formula  space group  theory  shortest niobium-zinc distance [Å]  d_min(Zn-Zn) [Å]
NbZn₁₆  Cmcm  rev-vdW-DF2  2.767  2.497